Simulation summary

compound & symmetry & system & method & remark & result \\
\hline
PtCu$_5$Ni & P1, no. 1 & - & r2SCAN+rVV10 & doubtful: it includes the strain energy of another functional's geometry & energy of formation -0.1 eV per atom \\
HfPtSi & Pnma, no. 62 & Fe substitutional on Si, 1-in-8 replacement & r²SCAN & doubtful: the moment doesn't fit the electron count, so bands are partly filled on this k-mesh & net spin moment of the cell 2.121 μB; largest spin moment on one atom 2.539 μB \\
Ti$_3$InS$_6$ & R$\bar{3}$, no. 148 & (11$\bar{2}$0) slab, film 5.8 angstroms in thickness & r²SCAN & - & surface energy 0.4 J/m² \\
Cu$_2$ZnSiSe$_2$Te$_2$ & C2, no. 5 & Sb substitutional on Te, 1-in-12 replacement & AK13 & - & calculated widest gap near the Fermi level 0.962 eV; calculated gap between filled and empty levels 0.000 eV \\
CaMnF6 & R-3 & neutral Mn-on-Ca antisite, 32-atom cell & HSE & - & calculated widest gap near the Fermi level 0.987 eV; calculated gap between filled and empty levels 0.546 eV; net spin moment of the cell 17 μB; largest spin moment on one atom 4.126 μB \\
BaRh6Si4 & P-6m2 & Pb substituting for Si (9-fold site), 1 in 12 & BEEF-vdW & - & density of states within about 0.4 eV of the Fermi level 0.400 states/eV per atom \\
Ba3FeN3 & P63/m & - & TM & - & density of states within about 0.4 eV of the Fermi level 0.236 states/eV per atom; largest spin moment on one atom 1.455 μB \\
C$_2$N$_2$H$_5$Cl & Cmc2$_1$, no. 36 & - & TASK & doubtful & mean electron mass 3.96 electron masses \\
InGa$_2$AlO$_6$ & C2/c, no. 15 & (100) slab, film 9.3 angstroms in thickness & GGA-PBEsol & - & electron affinity 4.8 eV \\
ScTaO$_4$ & Pmn2$_1$, no. 31 & - & GGA-PBEsol & - & energy of formation -3.1 eV per atom \\
Sc3Co2Pd & P4/mmm & (110) surface, 8.9 Å film & r2SCAN+rVV10 & - & density of states within about 0.2 eV of the Fermi level 0.558 states/eV per atom; spin polarisation near the Fermi level 3.73 %; largest spin moment on one atom 1.423 μB \\
InGa$_5$P$_2$As$_4$ & Cm, no. 8 & neutral As vacancy (site 4 of 4), 36-atom simulation cell & GGA-PBEsol & - & calculated gap between filled and empty levels 0.000 eV \\
BaSr$_2$Zn & - & (110)-oriented film, around 8 Å in thickness, indices relative to the ordered structure's axes, outermost Ba exchanged for Ca & HSE12s+SOC & - & work function 2.6 eV \\
WMo$_2$Ge$_6$ & Immm, no. 71 & - & HSE & - & density of states within about 0.2 eV of the Fermi level 0.086 states/eV per atom \\
Ir$_3$Rh$_5$Co$_8$ & P3m1, no. 156 & Fe substitutional on Co (site 8 of 8), 4.17% Fe doping & r²SCAN & - & density of states within about 0.4 eV of the Fermi level 0.957 states/eV per atom; spin polarisation near the Fermi level -29.15 %; net spin moment of the cell 52.38 μB; largest spin moment on one atom 3.057 μB \\
Zr$_4$CoAg & P4/mmm, no. 123 & - & HSE12s & - & density of states within about 0.2 eV of the Fermi level 0.433 states/eV per atom; spin polarisation near the Fermi level -22.01 %; largest spin moment on one atom 1.837 μB \\